First-principles data

When GaN is calculated with PBE+D3(BJ), the frequency of the lowest Γ-point optical mode (negative values denote imaginary frequencies) is 136.7 cm⁻¹, the direction-averaged optical dielectric constant is 5.865 and the orientationally averaged refractive index in the long-wavelength limit is 2.422. Experimentally, GaN (P63mc) has an electronic permittivity of 5.35 and a refractive index of 2.4 (hexagonal). We ran GGA-PBEsol on ZrSiO4 (#216) and found that its frequency of the lowest Γ-point optical mode (negative values denote imaginary frequencies) is 46.50 cm⁻¹. When an atomically thin sheet of HfSSe (biaxially strained in plane by -1%) is calculated with LDA, the frequency of the lowest Γ-point optical mode (negative values denote imaginary frequencies) is 106.6 cm⁻¹. When Ge3C (P-4m2) is calculated with PET-MAD-S 1.6 (machine-learned potential), the frequency of the lowest Γ-point optical mode (negative values denote imaginary frequencies) is 123.6 cm⁻¹.